Simulation summary

r²SCAN+rVV10 run on (01-12) InF3, reaction In* + F* + H2(g) → InH* + HF(g) at a top In atom (originally bonded to 6 F), 1.17 nm² cell (remark: not checked against measurements; a state may be metastable) finished: reaction energy of the ligand's uptake = 1.34 eV